Computed values

Formula; Space group; System; Method; Remark; Result
orthorhombic Sr4SiTeSe(1 0 0) slab; I212121; slab: large; the study of adsorption in HSE06+D4 (starting from r2SCAN+rVV10's structures); at this coverage; energy change on hydrogen adsorption using the HSE06 hybrid functional with Grimme's D4 dispersion -0.20 eV
MoO3; P212121; (001) surface; the study of adsorption in HSE06+D4 (starting from r2SCAN's structures); -; energy change on hydrogen adsorption using the HSE06 hybrid functional with Grimme's D4 dispersion -1.09 eV
triclinic Al5ZnTiAs7(1 -3 2) slab; P1; -; the study of adsorption in HSE06+D4 (starting from r2SCAN+rVV10's structures); on one of two sides that nearly tie; energy change on hydrogen adsorption using the HSE06 hybrid functional with Grimme's D4 dispersion -0.64 eV
Pt2CuIn; P4/mmm; (111) surface; the study of adsorption in HSE06+D4 (starting from r2SCAN's structures); -; energy change on hydrogen adsorption using the HSE06 hybrid functional with Grimme's D4 dispersion -0.77 eV
tetragonal InCuGeS4(1 1 0) slab; I-4; -; the study of adsorption in HSE06+D4 (starting from r2SCAN+rVV10's structures); -; energy change on hydrogen adsorption using the HSE06 hybrid functional with Grimme's D4 dispersion 0.12 eV
Bi2Al4O9; Pbam; (001) surface; the study of adsorption in HSE06+D4 (starting from r2SCAN's structures); -; energy change on hydrogen adsorption using the HSE06 hybrid functional with Grimme's D4 dispersion 0.27 eV
orthorhombic SnRh2Te(1 0 1) slab; Pmn21; -; the study of adsorption in HSE06+D4 (starting from r2SCAN+rVV10's structures); -; energy change on hydrogen adsorption using the HSE06 hybrid functional with Grimme's D4 dispersion -0.48 eV
KMnS2; P-1; (010) surface, slab: large; the study of adsorption in HSE06+D4 (starting from r2SCAN's structures); -; energy change on hydrogen adsorption using the HSE06 hybrid functional with Grimme's D4 dispersion 0.07 eV
monoclinic Cu7Bi8S15(0 0 1) slab; Pm; -; the study of adsorption in HSE06+D4 (starting from r2SCAN's structures); -; "energy change on hydrogen adsorption using the HSE06 hybrid functional with Grimme's D4 dispersion 0.05 eV; energy change on sulfur adsorption using the HSE06 hybrid functional with Grimme's D4 dispersion 0.81 eV; E_ads(H) − E_ads(S) (HSE06+D4) -0.76 eV"
monoclinic Pt8PTe7(0 0 1) slab; Cm; -; the study of adsorption in HSE06+D4 (starting from r2SCAN's structures); -; energy change on hydrogen adsorption using the HSE06 hybrid functional with Grimme's D4 dispersion -0.32 eV
orthorhombic NiB(1 1 1) slab; Cmcm; -; the study of adsorption in HSE06+D4 (starting from r2SCAN's structures); -; "energy change on hydrogen adsorption using the HSE06 hybrid functional with Grimme's D4 dispersion -0.54 eV; adsorption energy E_ads of CO calculated using HSE06 with the D4 dispersion correction -1.41 eV; E_ads(H) − E_ads(CO) (HSE06+D4) 0.87 eV"
hexagonal BiIn2Ni3(0001) slab; P6/mmm; -; the study of adsorption in HSE06+D4 (starting from r2SCAN's structures); -; "energy change on hydrogen adsorption using the HSE06 hybrid functional with Grimme's D4 dispersion -1.10 eV; energy change on sulfur adsorption using the HSE06 hybrid functional with Grimme's D4 dispersion -2.15 eV; E_ads(H) − E_ads(S) (HSE06+D4) 1.04 eV"
tetragonal InCuSiSe4(1 0 0) slab; I-4; -; the study of adsorption in HSE06+D4 (starting from r2SCAN+rVV10's structures); -; energy change on hydrogen adsorption using the HSE06 hybrid functional with Grimme's D4 dispersion 0.56 eV
Ba3TiS5; I4/mcm; (101) surface, slab: large; the study of adsorption in HSE06+D4 (starting from r2SCAN's structures); -; energy change on hydrogen adsorption using the HSE06 hybrid functional with Grimme's D4 dispersion -0.10 eV
monoclinic TaGa2SbO8(0 1 0) slab; C2/c; -; the study of adsorption in HSE06+D4 (starting from r2SCAN's structures); -; energy change on hydrogen adsorption using the HSE06 hybrid functional with Grimme's D4 dispersion -0.68 eV
orthorhombic PtRbCs5Te2(0 0 1) slab; Pnma; -; the study of adsorption in HSE06+D4 (starting from r2SCAN+rVV10's structures); -; energy change on hydrogen adsorption using the HSE06 hybrid functional with Grimme's D4 dispersion -0.23 eV
trigonal WHf11Sc12N24(01-12) slab; P-3m1; -; the study of adsorption in HSE06+D4 (starting from r2SCAN's structures); -; "energy change on hydrogen adsorption using the HSE06 hybrid functional with Grimme's D4 dispersion -0.72 eV; energy change on nitrogen adsorption using the HSE06 hybrid functional with Grimme's D4 dispersion -1.07 eV; E_ads(H) − E_ads(N) (HSE06+D4) 0.35 eV"
monoclinic IrNi3Ge4(0 1 2) slab; P21/m; -; the study of adsorption in HSE06+D4 (starting from r2SCAN's structures); -; "energy change on hydrogen adsorption using the HSE06 hybrid functional with Grimme's D4 dispersion -0.48 eV; energy change on sulfur adsorption using the HSE06 hybrid functional with Grimme's D4 dispersion -1.10 eV; E_ads(H) − E_ads(S) (HSE06+D4) 0.63 eV"
HfNbBC; Cmcm; (111) surface; the study of adsorption in HSE06+D4 (starting from r2SCAN's structures); -; energy change on hydrogen adsorption using the HSE06 hybrid functional with Grimme's D4 dispersion -0.76 eV
monoclinic Hf4Si3As5(1 0 1) slab; Pm; -; the study of adsorption in HSE06+D4 (starting from r2SCAN's structures); on one of two sides that nearly tie; "energy change on hydrogen adsorption using the HSE06 hybrid functional with Grimme's D4 dispersion -0.74 eV; adsorption energy E_ads of OH calculated using HSE06 with the D4 dispersion correction -2.05 eV; E_ads(H) − E_ads(OH) (HSE06+D4) 1.31 eV"
HfGe; Pnma; (410) surface; the study of adsorption in HSE06+D4 (starting from r2SCAN's structures); -; "energy change on hydrogen adsorption using the HSE06 hybrid functional with Grimme's D4 dispersion -0.38 eV; energy change on nitrogen adsorption using the HSE06 hybrid functional with Grimme's D4 dispersion -0.85 eV; E_ads(H) − E_ads(N) (HSE06+D4) 0.47 eV"
CuInSiS4; I-4; (001) surface; the study of adsorption in HSE06+D4 (starting from r2SCAN+rVV10's structures); -; energy change on hydrogen adsorption using the HSE06 hybrid functional with Grimme's D4 dispersion 1.43 eV